Formula  Theory  Remark  Reaction barrier measured from the adsorbed reactant [eV]
surface reaction CH3CH_ads → CH3C_ads + H_ads on single-crystal Mo(321)  RPBE//rev-vdW-DF2  -  0.41
CH2NH2* → CHNH2* + H* on C49 TiSi2(021) (Si-terminated, a < c < b setting)  rev-vdW-DF2  this method missed its lab check  1.32
dissociation of adsorbed cyclo[C(CH2CH3)CH2CH2CH2CH2] into cyclo[C(CH2CH3)CH2CH2CH2CH]* and H* on Ru(10-15)  r2SCAN+rVV10//rev-vdW-DF2  the same calculation in rev-vdW-DF2 missed its lab check  0.05
the reaction cyclo[CH(SiCl2)CHCHCHCH]* → (Cp)* + SiCl2* on Si-terminated tetragonal MoSi2(112)  r2SCAN+rVV10//rev-vdW-DF2  the same calculation in rev-vdW-DF2 missed its lab check; the surface itself rearranges  1.35